When Zn$_{3}$N$_{2}$ (zinc nitride) (P$\bar{3}$m1, trigonal) is calculated with r²SCAN+D3(BJ)-ATM, the ΔE$_{f}$ is 0.12 eV per atom. When Zn3N2 (cubic, Ia-3) is measured, the formation enthalpy is -22.6 kJ/mol (298 K).

When LuSi2 (I41/amd) is calculated with hybrid DFT (HSE06) (remark: doubtful: it includes the strain energy of another functional's geometry), the ΔE$_{f}$ is -0.43 eV per atom.

When KBe$_{4}$As$_{2}$P (C2/m, monoclinic) is calculated with SevenNet-0 (machine-learned potential), the ΔE$_{f}$ is -0.31 eV per atom.

When LiS (lithium disulfide) (F$\bar{4}$3m, cubic) is calculated with DFT (r2SCAN), the ΔE$_{f}$ is -0.39 eV per atom.

We ran r²SCAN+SOC on ZrRhGa (P$\bar{6}$2m, hexagonal) and found that its ΔE$_{f}$ is -0.90 eV per atom.

When MgLa$_{2}$CoCu (P4/mmm, tetragonal) is calculated with DFT-PBEsol, the ΔE$_{f}$ is 0.07 eV per atom.

When BiTe$_{2}$ (C2/m, monoclinic) is calculated with WC (remark: doubtful: it includes the strain energy of another functional's geometry), the ΔE$_{f}$ is -0.09 eV per atom.

We ran DFT-PBEsol on LiAgSO$_{4}$ (I$\bar{4}$, tetragonal) and found that its ΔE$_{f}$ is -1.45 eV per atom.